{"formula": "hydroxylated α-cristobalite SiO2(101) (single silanols, 4.9 OH/nm²)", "case": "band of the bend of OH bonded to Si (the lower in wavenumber of 2 such; one mode per cell) at the reacting site before the step O-Ru(C5H5)* + H2O + H2O → O-Ru(OH)* + CpH + H2O (earlier: RuCp2 binds at O-H and loses Cp as CpH), cell covering 1.6 square nanometres", "xc": "r2SCAN+rVV10", "remark": "not checked against measurements", "infrared intensity I_⊥ (per cell, field perpendicular to the surface plane) [km/mol]": 2.2}